Compound, Space group, Method, Remark, Result
NbVMn2, P4/mmm, DFT-r2SCAN, -, elastic tensor component C11 153 GPa; elastic tensor component C12 52.1 GPa; elastic tensor component C13 51.0 GPa; elastic tensor component C33 156 GPa; elastic tensor component C44 60.1 GPa; elastic tensor component C66 52.7 GPa
Hf₂TiNbC₄, #10, DFT-r2SCAN, -, elastic tensor component C44 212 GPa; elastic tensor component C55 212 GPa; elastic tensor component C66 202 GPa; elastic tensor component C15 -10.0 GPa; elastic tensor component C25 9.6 GPa; elastic tensor component C35 -0.4 GPa
tin(II) phosphate, #14, DFT-r2SCAN, -, elastic tensor component C44 12.4 GPa; elastic tensor component C55 12.1 GPa; elastic tensor component C66 11.0 GPa; elastic tensor component C15 -0.8 GPa; elastic tensor component C25 -0.1 GPa; elastic tensor component C35 -4.1 GPa
K₃NaFeCl₆, #12, r2SCAN+U+rVV10, elastically unstable, elastic tensor component C11 34.5 GPa; elastic tensor component C12 9.5 GPa; elastic tensor component C13 7.9 GPa; elastic tensor component C22 29.3 GPa; elastic tensor component C23 12.8 GPa; elastic tensor component C33 32.1 GPa